{"compound": "NbTa₂Hf₂C₅(110) surface", "space_group": "I4/mmm, #139", "system": "film 9.0 angstroms in thickness", "method": "DFT (r2SCAN)", "surface energy [J/m²]": 1.59}
{"compound": "Sn₂Au₂Sr(010) surface", "space_group": "P2₁/m, #11", "system": "film 9.2 angstroms in thickness", "method": "MACE-MPA-0 (machine-learned potential)", "surface energy [J/m²]": 0.54}
{"compound": "Mg4SnSb", "space_group": "P4/mmm", "system": "(101) surface, 7.8 Å film", "method": "DFT (PBEsol)", "surface energy [J/m²]": 0.45}
{"compound": "AlWNbTi(110) surface", "space_group": "P4mm, #99", "system": "film 6.9 angstroms in thickness", "method": "DFT (PBEsol)", "surface energy [J/m²]": 2.47}
{"compound": "Mo₆Ta₅Zr(001) surface", "space_group": "Immm, #71", "system": "film 6.8 angstroms in thickness", "method": "hybrid DFT (HSE06)", "remark": "doubtful: it includes the strain energy of another functional's geometry", "surface energy [J/m²]": 3.04}
{"compound": "AlGaTe₃(010) surface", "space_group": "Cc, #9", "system": "film 18.9 angstroms in thickness", "method": "PET-OMat-S (machine-learned potential)", "surface energy [J/m²]": 0.26}
{"compound": "Cu₃Ni(100) surface", "space_group": "I4/mmm, #139", "system": "film 3.6 angstroms in thickness", "method": "DFT (r2SCAN)", "surface energy [J/m²]": 1.98}
{"compound": "Ag₂CoSc₃(010) surface", "space_group": "Cmmm, #65", "system": "film 20.5 angstroms in thickness", "method": "DFT (PBEsol)", "surface energy [J/m²]": 1.40}
{"compound": "SrAu3Si2", "space_group": "C2/m", "system": "(100) surface, 14.6 Å film", "method": "DFT (PBEsol)", "surface energy [J/m²]": 0.94}
{"compound": "Rh₂NdGe₂(100) surface", "space_group": "I4/mmm, #139", "system": "film 8.2 angstroms in thickness", "method": "DFT (PBEsol)", "surface energy [J/m²]": 1.65}
{"compound": "Ni₂PdCo₂(101̄1) surface", "space_group": "R3̄m, #166", "system": "film 4.4 angstroms in thickness", "method": "TM", "remark": "doubtful: it includes the strain energy of another functional's geometry", "surface energy [J/m²]": 2.67}
{"compound": "CdBeSe₂(100) surface", "space_group": "Pmn2₁, #31", "system": "film 5.8 angstroms in thickness", "method": "HISS", "remark": "doubtful: it includes the strain energy of another functional's geometry", "surface energy [J/m²]": 0.39}